AlBN₂ (R3m), +2% equibiaxial strain in (0001) by HSE06@PBE => calculated direct band gap 5.394 eV